Simulation summary

Crystal & Space group & Functional & Result & measured \\
\hline
MgZrO3 & Pnma, orthorhombic & r²SCAN shifted to the HSE06 gap & refractive index at 589 nm for light polarized along a 2.02; index of refraction along b at a wavelength of 589 nm 1.98; refractive index n_c at 589 nm 2.02 & - \\
wurtz-stannite AgCd2GaSe4 & Pmn21 & r²SCAN+rVV10 shifted to the HSE06 gap & refractive index at 589 nm for light polarized along a 2.77; index of refraction along b at a wavelength of 589 nm 2.73; refractive index n_c at 589 nm 2.80 & - \\
BaSr2UO6 & Pc, monoclinic & r²SCAN shifted to the HSE06 gap & refractive index n for 589 nm light polarised at 50° to the c axis 1.94; index of refraction along b at a wavelength of 589 nm 1.95; refractive index at 589 nm in a direction 15° from the a axis 1.96 & - \\
Nb2Co2AlSb & I-42d, tetragonal & r²SCAN shifted to the HSE06 gap & ordinary index n_o at 589 nm (E ⊥ c) 6.27; refractive index n_c at 589 nm 6.25 & - \\
Cs3GeTe3 & C2/c, monoclinic & r²SCAN+rVV10 shifted to the HSE06 gap & index of refraction along b at a wavelength of 589 nm 2.61; refractive index n for 589 nm light polarised at 28° to the c axis 2.73; refractive index at 589 nm in a direction 21° from the a axis 3.09 & - \\
Rb2Dy2US6 & C2/m & r²SCAN+rVV10 shifted to the HSE06 gap & refractive index n for 589 nm light polarised normal to (001) 2.01; refractive index at 589 nm in a direction 6° from the a axis 2.18; refractive index at 589 nm nearly normal to the ac plane 2.18 & - \\
PbBeSiO4 & Cm, monoclinic & r²SCAN shifted to the HSE06 gap + SOC & refractive index at 589 nm in a direction 4° from the a axis 1.92; refractive index (589 nm, nearly ⊥ ab plane) 1.95; index of refraction along b at a wavelength of 589 nm 1.96 & - \\
BaMnF6 & R-3m, rhombohedral & r²SCAN+U shifted to the HSE06 gap & ordinary index n_o at 589 nm (E ⊥ c) 1.64; refractive index n_c at 589 nm 1.67 & - \\
CsErGeSe3 & P21/m & r²SCAN+rVV10 shifted to the HSE06 gap & refractive index n for 589 nm light polarised at 19° to the c axis 2.52; refractive index at 589 nm in a direction 42° from the a axis 2.64; index of refraction along b at a wavelength of 589 nm 3.80 & - \\
Ba2Zr3O8 & C2/m & r²SCAN shifted to the HSE06 gap & refractive index at 589 nm in a direction 3° from the a axis 1.89; refractive index (589 nm, nearly ⊥ ab plane) 1.95; index of refraction along b at a wavelength of 589 nm 1.96 & - \\
Sr2ZnNi2(PO4)4 & P1, triclinic & r²SCAN+U shifted to the HSE06 gap & refractive index n for 589 nm light polarised at 15° to the c axis 1.40; refractive index at 589 nm in a direction 49° from the a axis 1.74; refractive index n at 34° from [010] (λ = 589 nm) 1.79 & - \\
Ra2LaBiO6 & R-3, rhombohedral & r²SCAN shifted to the HSE06 gap & ordinary index n_o at 589 nm (E ⊥ c) 2.11; refractive index n_c at 589 nm 2.10 & - \\
RbK2NpS4 & P2/m, monoclinic & r²SCAN+rVV10 shifted to the HSE06 gap & refractive index at 589 nm in a direction 52° from the a axis 2.27; refractive index n for 589 nm light polarised at 31° to the c axis 2.88; index of refraction along b at a wavelength of 589 nm 4.70 & - \\
CdSb2H4F16 & P-1, triclinic & r²SCAN+rVV10 shifted to the HSE06 gap & refractive index n at 28° from [010] (λ = 589 nm) 1.43; refractive index at 589 nm in a direction 24° from the a axis 1.44; refractive index n for 589 nm light polarised at 15° to the c axis 1.46 & - \\
Li4Tm3YS8 & R-3m, rhombohedral & r²SCAN shifted to the HSE06 gap & ordinary index n_o at 589 nm (E ⊥ c) 2.46; refractive index n_c at 589 nm 2.35 & - \\
LiAcAsH & P4/nmm, tetragonal & r²SCAN shifted to the HSE06 gap & ordinary index n_o at 589 nm (E ⊥ c) 3.72; refractive index n_c at 589 nm 4.60 & - \\
CsBiSeS & R3m, rhombohedral & r²SCAN+rVV10 shifted to the HSE06 gap & ordinary index n_o at 589 nm (E ⊥ c) 3.35; refractive index n_c at 589 nm 2.95 & - \\
NaCoInF6 & P-31c, trigonal & r²SCAN+U shifted to the HSE06 gap & ordinary index n_o at 589 nm (E ⊥ c) 1.49; refractive index n_c at 589 nm 1.44 & - \\
Li3Mg2NpS6 & C2/m, monoclinic & r²SCAN shifted to the HSE06 gap & refractive index n for 589 nm light polarised normal to (001) 2.55; index of refraction along b at a wavelength of 589 nm 2.70; refractive index at 589 nm for light polarized along a 2.71 & - \\
TbTmS4 & Cm, monoclinic & r²SCAN shifted to the HSE06 gap & index of refraction along b at a wavelength of 589 nm 2.43; refractive index n for 589 nm light polarised at 29° to the c axis 2.49; refractive index at 589 nm in a direction 24° from the a axis 2.87 & - \\
ZnSiO3 & Pbca, orthorhombic & r²SCAN shifted to the HSE06 gap & refractive index at 589 nm for light polarized along a 1.73; index of refraction along b at a wavelength of 589 nm 1.70; refractive index n_c at 589 nm 1.70 & ZnSiO3 (amorphous): refractive index = 1.65 (at 589 nm) \\
C22H20N2O8 & P-1, triclinic & r²SCAN+rVV10 shifted to the HSE06 gap & refractive index n at 31° from [010] (λ = 589 nm) 1.51; refractive index at 589 nm in a direction 47° from the a axis 1.96; refractive index n for 589 nm light polarised at 33° to the c axis 2.00 & - \\
SiAs2 & Pnma, orthorhombic & r²SCAN+rVV10 shifted to the HSE06 gap & refractive index at 589 nm for light polarized along a 3.84; index of refraction along b at a wavelength of 589 nm 3.91; refractive index n_c at 589 nm 3.39 & - \\
PbAlBrCl4 & C2/m & r²SCAN shifted to the HSE06 gap + SOC & index of refraction along b at a wavelength of 589 nm 1.79; refractive index at 589 nm in a direction 25° from the a axis 1.86; refractive index n for 589 nm light polarised at 48° to the c axis 1.90 & - \\